With DFT (PBEsol), we obtain for melilite-type La$_2$Si$_3$N$_4$O$_3$ an enthalpy of formation of -2.21 eV/atom. With DFT-LDA, we obtain for AgCrSTe (Cm, no. 8) an a of 6.274 Å, a cell length b of 3.622 Å, a lattice constant c of 7.325 Å, a density of 6.650 g/cm^3, an avg. NN distance r$_{NN}$ of 2.521 Å and an average distance from S to its 6 nearest neighbors of 2.522 Å. With MACE-MPA-0+D3(BJ) (machine-learned potential), we obtain for an atomically thin sheet of BiSb$_3$Te$_6$ (Pm, no. 6) (1L nanosheet) a cleavage energy E$_{cl}$ of 0.50 J m-2. With HSE06@PBE, we obtain for the (010) AgPS$_3$ surface (C2/m, no. 12) (film 13.5 angstroms in thickness) a calculated E$_g$^dir of 2.780 eV. As measured, bulk Al2O3 (θ, C2/m) has a band gap of 7.4 eV. With PBE+D3, we obtain for the (001) theta-aluminum(III) oxide surface (film 21.9 angstroms in thickness) a calculated electronic band gap of 2.85 eV. With PBE+D3(BJ), we obtain for an atomically thin sheet of Pt$_3$SSe$_5$ (Cm, no. 8) (thickness of 2 layers) a cleavage energy E$_{cl}$ of 0.69 J m-2. With rev-vdW-DF2, we obtain for a sheet of rhombohedral graphite (C) (R-3m) (2 layers) an avg. NN distance r$_{NN}$ of 1.423 Å, a vertical height h between the lowest and highest atoms of 3.344 Å and an avg. interlayer spacing of 3.344 Å. Calculations on TiRhCoAl (P4mm, no. 99) with PET-OMat-S (machine-learned potential) yield an enthalpy of formation of -0.74 eV/atom. Calculations on the (100) LaPdGa$_3$ surface (I$\bar{4}$m2, no. 119) (film 4.2 angstroms in thickness) with DFT-LDA yield an avg. NN distance r$_{NN}$ of 2.573 Å, an extent of the slab's atomic coordinates along the surface normal of 2.760 Å and a closest atom–atom distance of 2.444 Å. Calculations on the (101) ZnIn$_2$ surface (I4/mcm, no. 140) (film 8.6 angstroms in thickness) with DFT-LDA yield an electron work function of 4.22 eV. With DFT (PBEsol), we obtain for the (100) tetragonal palladium difluoride surface (film 9.6 angstroms in thickness) a surface formation energy of 0.47 J m-2. With r2SCAN meta-GGA, we obtain for the neutral Va$_{\mathrm{N}}$ defect in NaScNCl (R3m, no. 160) (vs. pure elements, 52 atoms/cell) an E$_{form}$ of 4.67 eV. Calculations on the Bi$_{\mathrm{Ge}}$ defect (site 2 of 2) in HfZrGe$_2$O$_8$ (I$\bar{4}$, no. 82) (substituted fraction x = 1/4) with DFT (PBE) (remark: doubtful: it includes the strain energy of another functional's geometry) yield a substitution energy E$_{sub}$ of 3.46 eV. Calculations on a (001)-oriented film of scandium monoantimonide (ScSb) (~12 Å thick, outermost Sc replaced by Gd) with LDA (VWN) yield a net magnetic moment μ of 1.74 μB/atom. With DFT (PBE), we obtain for the (10$\bar{1}$0) 2H-germanium surface (10.4 Å thick hydrogen-passivated film) an IP of 4.19 eV. With PET-OMat-S (machine-learned potential), we obtain for Hf$_2$NiPtGe$_2$ (P$\bar{4}$m2, no. 115) a polycrystalline shear modulus in the Voigt-Reuss-Hill approximation of 68.71 GPa, a VRH-averaged elastic modulus E of 177.6 GPa, a single-crystal elastic constant C11 of 231.2 GPa, a single-crystal elastic constant C12 of 84.15 GPa, a single-crystal elastic constant C13 of 106.6 GPa and a single-crystal elastic constant C33 of 228.8 GPa. Calculations on Cr$_2$AlAs (P2$_1$, no. 4) with DFT (PBE) (remark: doubtful: it includes the strain energy of another functional's geometry) yield an enthalpy of formation of -0.02 eV/atom. With DFT (PBEsol), we obtain for the Ti$_{\mathrm{Ta}}$ defect in ZrTaNb$_2$N$_4$ (P3m1, no. 156) (substituted fraction x = 1/4) a substitution energy E$_{sub}$ of -1.08 eV. With DFT (PBEsol), we obtain for the Ta$_{\mathrm{Zr}}$ defect in zirconium(IV) selenide (ZrSe$_2$) (P2$_1$/c, no. 14) (12.5% Ta-doped) (remark: doubtful: the moment doesn't fit the electron count, so bands are partly filled on this k-mesh) a net magnetic moment of the simulation cell (spin only) of 0.538 Bohr magnetons and a maximum atom-resolved spin moment of 0.222 Bohr magnetons. Calculations on tantalum monophosphide (TaP) (Fdd2, no. 43) with PET-OMat-S (machine-learned potential) yield a mean atomic volume of 15.9 Å3/atom. Calculations on a sheet of HfSTe (P3m1) (1 layer) with rev-vdW-DF2 yield an enthalpy of formation of -1.23 eV/atom. Calculations on WSnSe$_4$ (Imma, no. 74) with DFT-LDA (remark: doubtful: it includes the strain energy of another functional's geometry) yield an enthalpy of formation of -0.27 eV/atom. Calculations on the Sc$_{\mathrm{W}}$ defect in a sheet of tungsten(IV) telluride (WTe$_2$) (substituted fraction x = 1/12) with DFT-LDA yield an a of 3.476 Å, a vertical height h between the lowest and highest atoms of 3.692 Å, an average nearest-neighbor distance at the 6-coordinate dopant site of 2.791 Å and a relative variation of the area per atom of 0.856 %. Measurements on bulk AlN (P63mc) find a band gap of 6.02 eV. With HSE06@PBE, we obtain for the (10$\bar{1}$0) 2H-aluminium nitride surface (film 5.4 angstroms in thickness) a calculated electronic band gap of 3.81 eV. Calculations on the (110) NbPt$_2$Al$_3$ surface (Pmc2$_1$, no. 26) (film 3.7 angstroms in thickness) with DFT (PBEsol) (remark: doubtful) yield a N(E) within ~0.2 eV of E$_F$ of 0.393 states/eV per atom. Calculations on MoSeTe (P3m1) with DFT-LDA (remark: doubtful: it includes the strain energy of another functional's geometry) yield an enthalpy of formation of -0.48 eV/atom. With HSEsol, we obtain for the (11-20) surface of Al4P2AsSb (R3m) (10.0 Å film) a CBM depth below vacuum of 4.51 eV. With r2SCAN meta-GGA, we obtain for ZrTiN$_2$ (R$\bar{3}$m, no. 166) a N(E) within ~0.4 eV of E$_F$ of 0.350 states/eV per atom. Calculations on BiNbTe₃Se (Pmn2₁, no. 31) with SCAN yield a calculated electronic band gap of 0.00 eV. With r2SCAN meta-GGA, we obtain for the neutral Va$_{\mathrm{Ir}}$ defect (6-fold site) in Sc$_4$Ir$_7$Si$_6$ (Im$\bar{3}$m, no. 229) (34-atom simulation cell) a N(E) within ~0.4 eV of E$_F$ of 0.440 states/eV per atom. Calculations on Al$_5$P$_3$Sb$_2$ (I$\bar{4}$m2, no. 119) with DFT (PBEsol) yield an a of 4.064 Å and a lattice constant c of 28.68 Å. With DFT (PBEsol), we obtain for the (0001) β-trigermanium tetranitride surface (P6$_3$/m, no. 176) (film 4.6 angstroms in thickness) a CBM depth below vacuum of 5.75 eV.